Computed values

formula & symmetry & system & theory & theoretical electronic band gap [eV] \\
\hline
Sc₄SiPS₂ & I4̄m2 & (100) slab, thickness t = 10.5 Å & HSE & 0.00 \\